| Compound | Case | Functional | Remark | Zn 1s binding energy shift in the initial-state approximation, relative to the Zn mean in the pristine film [eV] | Zn 1s binding energy shift without final-state effects, relative to the same atom in the absence of the defect [eV] |
|---|---|---|---|---|---|
| InGaZnO4 quenched into the amorphous state at 3 K ps⁻¹ | Zn atom (bonded to 4 O; 2.53 Å from the defect) at interstitial H (charge -1; as a hydroxyl; nearest metals Ga at 2.4 Å, Ga at 2.5 Å, Zn at 2.5 Å, Ga at 2.8 Å and In at 2.8 Å) | r2SCAN | not checked against measurements; a learned potential made the glass; the structure isn't a minimum in HSE06; metals trap two of the electrons, and in HSE06 such forms are almost never as stable as charge +1; includes a lasting rearrangement of the glass; without the cell's charged background, about 0.2 eV higher per unit of positive charge; with the core hole its sign may differ | 0.42 | 0.33 |